Mg2SnGeO6 (space group Cm), -1% biaxial strain in the (100) plane by PBEsol → unit-cell parameter a 12.91 Å, unit-cell edge length b 3.117 Å, length of lattice vector c 5.935 Å, density ρ 4.763 g/cm^3, nearest-neighbor distance averaged over all atoms 1.867 Å, minimum distance from Ge to its nearest neighbors 1.714 Å